First-principles data

Crystal & Space group & System & Theory & Remark & Result \\
\hline
Rh1 Si1 & Pnma, #62 & Y-on-Si substitution & PBEsol on r²SCAN geometries & not checked against measurements & solution energy (against bulk Y and bulk Si) 2.18 eV \\
Al2 Au1 & Fm$\bar{3}$m, #225 & Re-on-Au substitution, Δμ$_{i}$ ≤ 0 and vacancy E$_{f}$ ≥ 0 as the only bounds on the rich limits, no limits from other compounds & r2SCAN meta-GGA & not checked against measurements & solution energy (Au-rich, Re from bulk Re) 2.17 eV; solution energy (Al-rich, Re from bulk Re) 0.72 eV \\
interstitial Be in organosilicate glass (SiCOH) with a CH3/Si ratio of 2/3 & - & q = +2, E$_{F}$ = E$_{g}$/2 above the VBM, average of the lowest-energy sites of all cells & HSE06 on r²SCAN geometries & not checked against measurements; the glass is a bond-switching model & solution energy (against a free Be atom) -2.44 eV \\
NbN & P-6m2 & Zr on Nb's site & RPBE on r²SCAN geometries & not checked against measurements & solution energy (against bulk Zr and bulk Nb) -0.29 eV \\
Pd2Si & P-62m & interstitial Mn & optB86b-vdW on r²SCAN geometries & not checked against measurements & solution energy (against bulk Mn) 0.87 eV \\
C1 Nb1 & Fm$\bar{3}$m, #225 & Mn-on-Nb substitution, Δμ$_{i}$ ≤ 0 and vacancy E$_{f}$ ≥ 0 as the only bounds on the rich limits, no limits from other compounds & optB86b-vdW on r²SCAN geometries & not checked against measurements & solution energy (Nb-rich, Mn from bulk Mn) 1.28 eV; solution energy (C-rich, Mn from bulk Mn) 1.15 eV \\
interstitially incorporated Ni in amorphous Y$_{2}$Si$_{2}$O$_{7}$ & - & q = +2, E$_{F}$ = E$_{g}$/2 above the VBM, average of the lowest-energy sites of all cells & r²SCAN+rVV10 on r²SCAN geometries & not checked against measurements; a learned potential made the glass & solution energy (against bulk Ni) 1.36 eV; solution energy (against a free Ni atom) -3.49 eV \\
C1 Ta2 & P$\bar{3}$m1, #164 & O trapped at a vacancy of Ta, O at Ta vacancy, 5 Ta and 1 C neighbours, host C displaced off lattice sites, vacancy formation included, O from H$_{2}$O releasing H$_{2}$, elemental Ta reference & RPBE on rescaled r²SCAN geometries & not checked against measurements & solution energy (without zero-point energy) 4.37 eV; solution energy (with zero-point energy from r2SCAN) 4.16 eV \\
Ti2AlN & P63/mmc & C trapped at a vacancy of Al, C next to 3 Ti and 2 Al, including the vacancy's formation, C taken from diamond, removed Al referred to the pure element & r2SCAN meta-GGA & not checked against measurements; a site further from the vacancy may bind it more & solution energy (without zero-point energy) 3.78 eV \\
VN & P-6m2 & interstitial Re & RPBE on r²SCAN geometries & not checked against measurements; it pushes an atom of V off its site & solution energy (against bulk Re) 11.03 eV \\
C2 Si1 Ti3 & P6$_{3}$/mmc, #194 & Os-on-C substitution & RPBE on r²SCAN geometries & not checked against measurements & solution energy (against bulk Os and diamond) 6.14 eV \\
Ti2N & P42/mnm & Zn on Ti's site, rich limits set by the pure elements or spontaneous vacancies, ignoring other compounds & RPBE on r²SCAN geometries & not checked against measurements & solution energy (Ti-rich, Zn from bulk Zn) 3.03 eV; solution energy (N-rich, Zn from bulk Zn) 1.26 eV \\